Calculations on an In atom (bonded to 5 O at 2.01 to 2.35 Å) in amorphous InGaZnO₄ generated with a cooling rate of 3 K/ps (defect-free, quenched sample 7) with r²SCAN (remark: such values missed their lab check, which had only other elements; a learned potential made the glass) yield a quadrupole coupling C_Q of ¹¹⁵In of -321 MHz and a field-gradient asymmetry η of 0.52.